DFT results

We ran WC on a molybdenum-on-copper substitution (MoCu) in LaCuO3 (#167) (1 of 8 replaced) (remark: doubtful: it includes the strain energy of another functional's geometry) and found that its substitution energy is -6.00 eV. We ran DFT (r2SCAN) on a tin-on-silicon substitution (SnSi) (site 3 of 6) in ordered Ge0.25Si0.75 (#156) (1 of 24 replaced) and found that its substitution energy is 0.61 eV.